Compound; Space group; System; Method; Remark; Result
monoclinic HfO2; -; Pd_Hf defect, spin-polarized, total moment 1 μB at charge state -1 and 0 μB at charge state -2, not the lowest-energy structure but a metastable one at charge state -2; HISS; "a lower electronic state was found; this method missed its lab check"; "ε(-/2-) − Ev 3.81 eV; Ec − ε(-/2-) 2.76 eV"
4H-CSi; -; (C_Si + V_Si) complex, 4H polytype, charge -2, spin 1, on the hexagonal site of Si and the quasi-cubic site of Si, about C1 symmetry, nucleus: Si with 4 C at 1.83 to 1.93 Å, 3.53 Å from the atom with the most spin; DFT-HSE06; -; "Voronoi spin population of the atom 0.007 electrons; Ns↑ − Ns↓ in the atom's PAW sphere -0.003 electrons; atomic p spin population ρp (PAW sphere) -0.008 electrons; integrated d spin density inside the atomic PAW sphere 0.010 electrons"
amorphous Al2O3 with 7.2 OH/nm²; -; reaction OH* + Si(nBu)(OH)3 → C4H11O3Si* + H2O (Si(nBu)(OH)3 = butyltrihydroxysilane), supercell area 1.11 nm², p_gas = 10 Pa; transition-state theory on rev-vdW-DF2//r²SCAN+rVV10; "this method missed its lab check on sticking probabilities; one patch of a glass that a learned potential made; the slab has a lower form; with estimated vibrations"; "Arrhenius activation energy of the reaction from the adsorbed state at 250 °C 0.65 eV; log10 k_fwd (k_fwd in s⁻¹, adsorbed reactant) at 250 °C 7.5; lg of the reactive collision probability at the surface at 250 °C -1.8"
a free-standing (011) film of 8 cation layers cut from polar orthorhombic (Pca21) ZrO2; -; polar axis c, with 1 × (O added as a peroxide) on each face per 38 Å² cell, faces named by its polarization as cut; one-shot HSE06 on r²SCAN+rVV10 orbitals and geometries; "not checked against measurements; the film left that phase as it relaxed, and what it became depends on the search"; "slab energy in excess of the bulk crystal and free O2 at 0 K, divided by the total area of both surfaces 1.291 J/m^2; relative energy ΔE taking the bulk m-phase (P21/c) and isolated O2 at 0 K as zero 443.5 meV per cation"
2,2,6,6-tetramethyl-3,5-heptanedione (enol) adsorbed on Ru(0001), with a full layer of H in fcc hollows; -; intact molecule, surface coverage 0.63 nm^-2; rev-vdW-DF2; not checked against measurements; Ead (negative values indicate attraction to the surface) -0.66 eV
low-density a-InGaZnO4 model with ρ = 4.75 g·cm⁻³; -; "O atom (bonded to 2 In, 1 Ga and 1 Zn; 2.93 Å from the defect) at an O vacancy holding one H (charge -1; as H on metal; the missing O was bonded to 2 In and 1 Zn; nearest metals In at 1.4 Å, In at 2.4 Å, Zn at 2.6 Å, Ga at 3.1 Å and In at 3.7 Å)"; LAK on r²SCAN geometries; "such values missed their lab check; a learned potential made the glass; metals trap two of the electrons, and in HSE06 such forms are almost never as stable as charge +1"; C_Q (e²qQ/h) of ¹⁷O 2.88 MHz
gas-phase reaction As(NEt2)3 + H2O → As(NEt2)2(OH) + HNEt2; -; -; ωB97M-V//PBE0-D3(BJ); "not checked against measurements; the barrier from the reactants' complex may be much higher"; "enthalpy of activation, ΔH‡, at T = 298 K for a single step, with separated reactants as the zero of enthalpy 68.0 kJ/mol; GTS − ΣG(separated reactants) at 298 K and 1 bar, one step 119 kJ/mol; GTS − ΣG(separated reactants) at 500 K and 1 bar, one step 152 kJ/mol; GTS − ΣG(separated reactants) at 700 K and 1 bar, one step 185 kJ/mol"
In-Ga-Zn oxide (amorphous, 1:3:2 metal atomic ratio); -; "O atom (bonded to 1 In and 2 Ga; 3.38 Å from the defect) at an O vacancy (charge +2; the missing O was bonded to 2 In, 1 Ga and 1 Zn; nearest metals Ga at 2.1 Å, In at 2.3 Å, Zn at 2.5 Å, In at 2.7 Å and Ga at 3.6 Å)"; DFT-r2SCAN; "not checked against measurements; a learned potential made the glass; includes a lasting rearrangement of the glass; without the cell's charged background, about 0.2 eV higher per unit of positive charge; with the core hole its sign may differ"; "O 1s binding energy shift without final-state effects, relative to the O average in the defect-free film -0.25 eV; O 1s BE shift (initial state only, same atom, defective minus pristine) 0.08 eV"
transition state in the aqueous cleavage of the Si-Si bond of SiH2(SiH3)-SiH3 (a cluster model of silicon) by water (helped by H3PO4); -; "3 further explicit waters, etchant at 1 mol/L, direct path with no adduct; at this point: Si-O forms, Si-Si breaks and 3 H transfers"; ωB97M-V/SMD//B3LYP-D4; -; "bond order (Wiberg) of the Si–Si linkage to the departing fragment 0.39; intrinsic atomic orbital partial charge on the central silicon atom 0.67 e; IAO charge on the leaving Si -0.12 e; Wiberg index of the developing Si···O bond 0.53"
cluster of 5 W atoms on Ag(111); -; most stable configuration found, no reaction with the surface; RPBE; "the same calculation in r2SCAN+rVV10 missed its lab check; rests on an intact structure that is metastable against reacting with the surface"; "cluster binding energy per atom vs. separated adatoms on the surface (positive = bound) 3.05 eV; energy required to detach a single atom from the cluster onto the bare surface as an isolated adatom 4.22 eV; energy per atom relative to the bulk metal 2.75 eV; Eb = (E_slab + n E_atom − E_cluster/slab)/n 4.90 eV; E_frag (3 + 2 atoms, fragments adsorbed) 4.19 eV"
gaseous InCl2(OPh); -; name: dichloro(phenoxo)indium; ωB97X-D3(BJ); -; "charge on the In atom from Hirshfeld population analysis (HPA) 0.73 e; Hirshfeld charge on each Cl atom -0.22 e; Hirshfeld charge on the phenoxo ligand -0.28 e"
isolated neutral Fe–Pd diatomic system; -; lowest-lying state found, measured from the free-atom dissociation limit; scalar-relativistic LDA; not checked against measurements; "pair interaction energy at an interatomic distance of 0.3 Å 7693.2 eV; pair interaction energy at an interatomic distance of 0.35 Å 5165.7 eV; pair interaction energy at an interatomic distance of 0.4 Å 3587.4 eV; pair interaction energy at an interatomic distance of 0.45 Å 2566.2 eV; pair interaction energy at an interatomic distance of 0.5 Å 1886.9 eV; pair interaction energy at an interatomic distance of 0.6 Å 1010.4 eV"
gas-phase electron-impact dissociative ionization MoOClI + e⁻ → O⁺ + MoClI + 2e⁻; -; -; B2GP-PLYP-D3(BJ)//ωB97X-D3(BJ); not checked against measurements; thermodynamic energy threshold E_thr at 0 K 20.53 eV
In-Ga-Zn oxide (amorphous, 5:1:3 metal atomic ratio); -; "Ga atom (with a share of the trapped electrons; neighbours O at 1.87, 1.87 and 1.98 Å; nearest metal In at 2.71 Å; 2.09 Å from the defect) at an O vacancy holding one H (charge -1; as H on metal; the missing O was bonded to 1 Ga and 2 Zn; nearest metals Zn at 2.0 Å, Zn at 2.0 Å, Ga at 2.1 Å, In at 2.6 Å and Ga at 3.3 Å)"; HSE06 ΔSCF on r²SCAN geometries; "not checked against measurements; a learned potential made the glass; metals trap two of the electrons, and in HSE06 such forms are almost never as stable as charge +1; without the cell's charged background, about 0.2 eV higher per unit of positive charge"; Ga 2p core-level shift (CLS) from the mean Ga binding energy in the pristine film -0.14 eV
*CH3NC(CH3)NCH → *CH3NC(CH3)NC + *H on the Al/Ni-terminated NiAl(110) facet; -; -; harmonic transition-state theory on r²SCAN+rVV10//rev-vdW-DF2; the same calculation in rev-vdW-DF2 missed its lab check on barriers; "200 °C forward rate constant, log10(k/s⁻¹) 4.7; 300 °C forward rate constant, log10(k/s⁻¹) 6.2; 400 °C forward rate constant, log10(k/s⁻¹) 7.2; 300 °C reverse rate constant per site at unit coverages, log10(k/s⁻¹) 7.1"
elementary step SiH2I2* → SiH2I* + I* on the Si termination of tetragonal MoSi2(112) at 12.1 nm⁻² O precoverage; -; surface cell area 1.24 nm²; optB88-vdW//rev-vdW-DF2; "the same calculation in rev-vdW-DF2 missed its lab check on clean surfaces' barriers; the surface itself rearranges; the layer has a lower arrangement that the search missed; the barrier may be too high, as the path starts above the reactants' lowest state; the layer rearranges into a higher form than its reference, and a lower one may exist; may include a further rebuilding of the surface"; "reaction barrier measured from the adsorbed reactant 4.03 eV; reverse barrier referenced to the products adsorbed separately 4.36 eV"
gaseous GeH2F; -; name: fluorogermyl radical; CCSD(T)//ωB97X-D3(BJ); not checked against measurements; "vertical ionisation energy (VIE) 9.29 eV; adiabatic ionisation energy 8.23 eV; EA_v 1.38 eV; adiabatic electron affinity 2.03 eV; VDE (anion) 2.61 eV"
RhSi; Pnma; oxygen trapped by the silicon vacancy; DFT-r2SCAN; not checked against measurements; "log₁₀(N_vac/N_host) for a trapped O fraction of 0.5 at T = 100 °C -24.6; log₁₀(N_vac/N_host) for a trapped O fraction of 0.5 at T = 400 °C -13.8; log₁₀(N_vac/N_host) for a trapped O fraction of 0.5 at T = 800 °C -8.8"
Si2Cl6* → SiCl2SiCl3* + Cl* on the Si-terminated NbSi2(10-12) surface; -; -; harmonic transition-state theory on RPBE//rev-vdW-DF2; -; "300 °C reverse rate constant per site at unit coverages, log10(k/s⁻¹) -0.8; log₁₀ of the surface reaction probability per collision from the gas phase at 300 °C -15.3"
aqueous-phase H2O2 oxidation of the Si-H bond in SiH2F-H; -; alternative path (not the lowest found) via multi-step oxidation, 3 extra explicit waters, 1 M etchant; PBE0-D3(BJ)/SMD//B3LYP-D4; "this method missed its lab check; rough, as a constrained structure stands in for a saddle"; Gibbs energy of activation at 25 °C taken as the largest increase from the reactants or any preceding minimum 89.3 kJ/mol
S-site P in free-standing 2H-WS2 single layer; -; -; dielectric-dependent range-separated hybrid r²SCAN; a charge is only barely stable; "q at EF = E_VBM + Eg/2 -1 e; most positive stable charge state 1 e; most negative stable charge state -1 e"
Si dangling bond (Si_3≡Si•) with added H near the Si2N2O/Si(001) interface; -; 1.0 Å deep in Si, measured from interface 2; DFT-r2SCAN; "one site in one model; a lower structure may be missing; the same calculation in HSE06 missed its lab check"; passivation energy relative to H2 molecules (negative if exothermic) with the Fermi level at Si midgap -0.98 eV
gaseous GaMe(NEt2)⁺; -; singlet, cation of: (diethylamido)(methyl)gallium; ωB97X-D3(BJ); -; zero-point energy correction 4.786 eV
diamond cubic Si; Fd-3m; Tc on Si's site, charge 0, spin 1/2, about D2d symmetry; PBEsol on HSE06 geometries; "another electronic state than HSE06's; not a gapped ground state in this method"; "total spin-up minus spin-down population of the Si atoms 0.98 electrons; total spin-up minus spin-down population of the Tc atoms 0.02 electrons"